Computed values

formula & symmetry & method & E$_{form}$ [eV per atom] \\
\hline
FeMn$_5$V$_6$ & Immm, orthorhombic & r2SCAN & -0.20 \\